At the r2SCAN level, C1 Cr1 Mo1 Si2 Y2 (Cm, #8) shows a first-neighbor distance r(Cr–C) of 1.89 angstrom, a first-neighbor distance r(Mo–C) of 2.02 angstrom, a first-neighbor distance r(Cr–Si) of 2.45 angstrom, a first-neighbor distance r(Mo–Si) of 2.49 angstrom and a first-neighbor distance r(Y–C) of 2.57 angstrom.

According to r2SCAN, beta-MoNi₄ has a dNN(Ni–Ni) of 2.50 angstrom and a first-neighbor distance r(Mo–Ni) of 2.52 angstrom.

At the r²SCAN+rVV10 level, As1 Cr1 Te4 (P2/m, #10) shows a first-neighbor distance r(Cr–Te) of 2.67 angstrom and a first-neighbor distance r(As–Te) of 2.85 angstrom.

At the r²SCAN+rVV10 level, β-HgS (F-43m) shows a first-neighbor distance r(Hg–S) of 2.55 angstrom.

At the r2SCAN level, Mg4 Mn6 O15 Rb1 (Im3̄m, #229) shows a first-neighbor distance r(Mn–O) of 1.91 angstrom, a first-neighbor distance r(Mg–O) of 2.08 angstrom and a first-neighbor distance r(Rb–O) of 3.16 angstrom.

According to r²SCAN+rVV10, Ca6AuN (C2/m) has a first-neighbor distance r(Ca–N) of 2.43 angstrom and a first-neighbor distance r(Ca–Au) of 2.92 angstrom.

At the r²SCAN+rVV10 level, Cu2 Sb2 Se5 (C2/m, #12) shows a first-neighbor distance r(Cu–Se) of 2.35 angstrom and a first-neighbor distance r(Sb–Se) of 2.61 angstrom.

According to r2SCAN, Ca1 O5 Te2 (P2₁/c, #14) has a first-neighbor distance r(Te–O) of 1.85 angstrom and a first-neighbor distance r(Ca–O) of 2.30 angstrom.

At the r²SCAN+U level, NiB4O7 (Cmcm) shows a first-neighbor distance r(B–O) of 1.44 angstrom and a first-neighbor distance r(Ni–O) of 2.01 angstrom.

According to r²SCAN+U+rVV10, Br6 Pu1 V1 (C2/m, #12) has a first-neighbor distance r(V–Br) of 2.59 angstrom and a first-neighbor distance r(Pu–Br) of 2.77 angstrom.

According to r²SCAN+rVV10, Al1 Pt1 Sr2 (R3m, #160) has a first-neighbor distance r(Pt–Al) of 2.50 angstrom, a first-neighbor distance r(Sr–Al) of 3.31 angstrom and a first-neighbor distance r(Sr–Pt) of 3.31 angstrom.

At the r²SCAN+rVV10 level, Ba1 Ge1 S3 (P2₁/c, #14) shows a first-neighbor distance r(Ge–S) of 2.17 angstrom and a first-neighbor distance r(Ba–S) of 3.11 angstrom.